Simulation summary

1. K2TlAgH4 (space group Imm2): PET-MAD-S 1.6 (machine-learned potential) B_0 23 GPa
2. Pd2Au7CuSn6 (space group Pm): PBEsol B_0 96 GPa
3. Ta2Pt2SiGe (space group Pm): HSE06 B_0 210 GPa
4. Hf2PtSe4Te2 (space group Cm): PET-MAD-S 1.6+D3(BJ) (machine-learned potential) (remark: doubtful: the cell is unstable against strain in DFT) B_0 33 GPa